DFT results

When a surface As atom (bonded to Ga and 2 In; level with the surface's top heavy atom; one of 3 alike) of bare (110) face of In$_{0.5}$Ga$_{0.5}$As is calculated with r²SCAN+rVV10 (remark: the alloy is an ordered stand-in), the r(As-Ga) is 2.42 angstrom, the d$_{min}$(As–In) is 2.60 angstrom and the maximum bond distance r$_{max}$(As–In) is 2.65 angstrom.